DFT results

Task: estimate the rev-vdW-DF2 result for PFO(ads) → PO(ads) + F(ads) on the Mo(110) surface (remark: this method missed its lab check).
Answer: activation barrier relative to the adsorbed reactant 0.60 eV

Task: estimate the optB88-vdW//rev-vdW-DF2 result for the (CH₃)₂NNH₂* fragmentation step giving N(CH₃)₂* + NH₂* on a HfN(100) slab with an Hf/N mixed termination (remark: the same calculation in rev-vdW-DF2 missed its lab check; the program warned about an electronic state).
Answer: activation barrier relative to the adsorbed reactant 0.20 eV and apparent activation energy relative to the gas-phase reactant -1.33 eV

Task: estimate the r2SCAN+rVV10//rev-vdW-DF2 result for PF* dissociation to F* and P* on the Al/Rh-terminated RhAl(110) surface (remark: the same calculation in rev-vdW-DF2 missed its lab check; the path may rise further; only an estimate, as no saddle converged).
Answer: activation barrier relative to the adsorbed reactant 0.21 eV

Q: What does rev-vdW-DF2 give for the reaction Pt(MeCp)(CH3)* → Pt(MeCp)* + CH3* on Pt(111) (remark: this method missed its lab check)?
A: The activation barrier relative to the adsorbed reactant is 0.60 eV.

Q: What does RPBE//rev-vdW-DF2 give for formation of cyclo[CH₂CH₂CH₂CHCHCH]* and H* from cyclo[CH₂CH₂CH₂CH₂CHCH]* on the Ir(211) facet?
A: The activation barrier relative to the adsorbed reactant is 0.15 eV and the apparent activation energy relative to the gas-phase reactant is -0.70 eV.

Q: What does r2SCAN+rVV10//rev-vdW-DF2 give for RuO(OH)(ads) → RuO₂(ads) + H(ads) on the Ru(0001) surface (remark: the same calculation in rev-vdW-DF2 missed its lab check)?
A: The activation barrier relative to the adsorbed reactant is 1.11 eV.

Task: estimate the optB88-vdW//rev-vdW-DF2 result for the surface reaction CHC_ads → C2_ads + H_ads on NiSi(010) terminated by both Ni and Si atoms (axis convention b < a < c) (remark: the same calculation in rev-vdW-DF2 missed its lab check; the surface itself rearranges).
Answer: activation barrier relative to the adsorbed reactant 1.05 eV

Task: estimate the rev-vdW-DF2 result for SiHCl₃(ads) → SiCl₃(ads) + H(ads) on the Rh(211) surface (remark: this method missed its lab check; it probably has a faster way to split; further bonds break past the saddle).
Answer: activation barrier relative to the adsorbed reactant 0.08 eV and apparent activation energy relative to the gas-phase reactant -0.85 eV